Computed values

When HTT La2NiO4 (+4.5% [001] uniaxial strain, lateral dimensions fixed) is calculated with DFT (r2SCAN) (remark: not the ground state), the calculated band gap Eg is 0.00 eV. In the lab, unstrained La2NiO4 (K2NiF4 type, I4/mmm) shows a band gap of 4.0 eV. When ordered Bi4Te0.5Se1.5P (Pm) is calculated with HSE06+D3(BJ), the calculated band gap Eg is 0.00 eV. We ran TASK on Cs2AuBi (Cmcm) (+1.5% biaxial strain in the (001) plane) and found that its calculated band gap Eg is 1.98 eV. We ran MS-B86bl on CoNi2In (P4/mmm) and found that its calculated band gap Eg is 0.00 eV. When PS2 (C2/m) (same cell size and shape as AsS2) is calculated with B3PW91, the calculated band gap Eg is 1.78 eV. When ScGe2SbTe5 (P3m1) (at 3 gigapascals) is calculated with DFT (r2SCAN), the calculated band gap Eg is 0.19 eV. When MgGa2SiAs4 (C2) is calculated with LC-ωPBE, the calculated band gap Eg is 5.79 eV. We ran rev-vdW-DF2 on carbon dioxide phase III (at 4 gigapascals) and found that its calculated band gap Eg is 6.34 eV. We ran hybrid DFT (HSE06) on Mg2HfAl (P4/mmm) and found that its calculated band gap Eg is 0.00 eV. When TlHBr2 (I4/mcm) (+3% shear deformation between [110] and [001]) is calculated with hybrid DFT (HSE06), the calculated band gap Eg is 3.46 eV. When In5N2As2Sb (R3m) (ε_[0001] = +1%, uniaxial) is calculated with DFT (PBEsol), the calculated band gap Eg is 0.00 eV. When Cu3VS3Te (R3m) is calculated with DFT (LDA), the calculated band gap Eg is 0.75 eV.